Calculated properties

Task: estimate the r²SCAN-D4/SMD//B3LYP-D4 with no outer waters and a literature proton hydration energy result for the dissociation of [Cr(C3H4N2)(H2O)5]³⁺ into [Cr(C3H4N2)(OH)(H2O)4]²⁺ and H⁺ in water (ligand, in any protonation state: pyrazole) (remark: the same calculation in ωB97M-V/SMD missed its lab check; the method's mean absolute error on like measurements is 4.0 log units).
Answer: pKa at 25 °C -4.8